With RPBE//r2SCAN+rVV10, we obtain for the reaction O-H* + VO(OiPr)3 → O-V(OH)(OiPr)3* (addition across a double bond) on α-cristobalite SiO2(101) with 4.9 single silanols per nm² (1.63 nm² cell) (remark: not checked against measurements) an E_ads before reaction (negative = bound) of 0.11 eV, an energy of reaction, from isolated reactants to product of 1.04 eV and an energy of reaction from isolated reactants to product, at the best site identified of 0.74 eV.